Computed values

formula  space group  system  functional  remark  result  observed
rhombohedral Li2SbNbO6  R-3  ε_[11-20] = +1%, uniaxial  DFT-PBE  doubtful  m_h* (harmonic average over directions) 2.340 m0  -
h-BN  -  -  DFT (r2SCAN)  doubtful  m_h* (harmonic average over directions) 1.051 m0  -
tetragonal ordered Ge0.5Sn0.5O  P4mm  -  LDA+U  -  m_h* (harmonic average over directions) 1.071 m0  -
cubic AlB3As4  P-43m  -1.5% isotropic strain within the (001) plane  DFT (LDA)  -  m_h* (harmonic average over directions) 0.229 m0  -
KMgSb  P4/nmm  -3% biaxial strain in the (001) plane  rSCAN  doubtful  m_h* (harmonic average over directions) 0.519 m0  -
trigonal ordered HfS1.5Se0.5  P3m1  (0001) plane strained biaxially by +3%, remaining dimensions unchanged  PBE+D3(BJ)  -  m_h* (harmonic average over directions) 0.387 m0; strain-induced change in total energy 17.81 meV/atom; mean in-plane stress σ_∥ (positive = tensile) 4.408 GPa  -
cubic Cs2NaBiF6  Fm-3m  in the unit cell of Cs2CuBiF6  PBEsol+D3(BJ)  -  m_h* (harmonic average over directions) 5.573 m0  -
Hf2Pt2S7Se  Cm  -  rSCAN  -  m_h* (harmonic average over directions) 1.087 m0  -
tetragonal Sr3GaNbO7  I4mm  -  DFT-PBEsol  -  m_h* (harmonic average over directions) 1.299 m0  -
trigonal ScCu2GaO4  P-3m1  -1.5% isotropic strain within the (0001) plane  DFT (r2SCAN)  doubtful  m_h* (harmonic average over directions) 1.236 m0  -
monoclinic SnCl4  P2/c  -  GLLB-SC  doubtful  m_h* (harmonic average over directions) 2.471 m0  -
cubic Pb2ZrSnO6  Fm-3m  -  DFT-PBE  doubtful  m_h* (harmonic average over directions) 0.781 m0  -
rhombohedral LaFeO3  -  -  DFT-PBE  -  m_h* (harmonic average over directions) 0.610 m0; maximum spin magnetic moment on a single atom 3.721 μ_B  LaFeO3 (Pnma): ordered moment = 4.6 μB (for Fe)
SiSn  F-43m  -  DFT-PBE  -  m_h* (harmonic average over directions) 0.061 m0  -
monoclinic InGaAl6N8  Pm  -  DFT (r2SCAN)  -  m_h* (harmonic average over directions) 0.948 m0  -
In3Ga2Al2P7  R3m  -1.2% biaxial strain in the (10-10) plane  DFT (LDA)  -  m_h* (harmonic average over directions) 0.236 m0; strain-induced change in total energy 3.198 meV/atom; mean in-plane stress σ_∥ (positive = tensile) -1.922 GPa  -